C12H10Na2O6P2 (C2/c) by r²SCAN+rVV10 → mean electron effective mass 7.70 m_e
Br8Ga2RbTl (R-3) by r²SCAN+rVV10 → mean electron effective mass 0.51 m_e
BC4KN4 (I4_1/a) by DFT-r2SCAN → mean electron effective mass 19.00 m_e
Na4NiRhO6 (C2) by r²SCAN+U → mean electron effective mass 2.50 m_e
Pt2RbS3 (R-3m) by DFT-r2SCAN → mean electron effective mass 0.55 m_e
CaO9P2V2 (Pnma) by r²SCAN+U → mean electron effective mass 40.00 m_e
HO2Sm (P2_1/m) by DFT-r2SCAN → mean electron effective mass 0.49 m_e
K3La2PrS6 (C2/m) by r²SCAN+rVV10 → mean electron effective mass 0.65 m_e